Compound; Case; Method; Remark; Isotropic ⁶⁹Ga hyperfine coupling a [MHz]; Axial ⁶⁹Ga hyperfine coupling b (A∥ = a + 2b) [MHz]
GaN; V_Ga-Sn_Ga complex, charge 0, spin 1, about Cs symmetry, nucleus: Ga with 4 N at 1.93 to 1.95 Å, 1.93 Å from the atom with the most spin, mean of 2 alike; HSE06; the isotropic part lacks core polarization; -52.6; 0.53